ordered BiTa₀.₅Nb₀.₅O₄ in P2
functional: GW (G₀W₀@r2SCAN)
calculated energy band gap: 3.41 eV

Sr₅AsP₇ in Cm
functional: evGW0@r2SCAN
calculated energy band gap: 2.03 eV

AlIn₆As₆Sb in R3m, with the lattice vectors of In₆AlP₆Sb
functional: HLE17
calculated energy band gap: 0.00 eV

NiPtV in P6̄m2
functional: HISS
calculated energy band gap: 0.00 eV

beryllium telluride in P4₂/mnm, pressure: 4 GPa
functional: r2SCAN
calculated energy band gap: 2.08 eV
measured: BeTe (zinc blende, F-43m) at ambient pressure: band gap = 2.8 eV (300 K, indirect, optical reflection)

Al₇ZnBa₂ in P4̄m2
functional: HSE06
calculated energy band gap: 0.00 eV

SnTe in P3m1
functional: LDA
calculated energy band gap: 0.00 eV
measured: SnTe (Fm-3m): band gap = 0.3 eV (0 K)

aluminium monotelluride in Fm3̄m, +0.75% uniaxial deformation along [001]
functional: r2SCAN
calculated energy band gap: 0.00 eV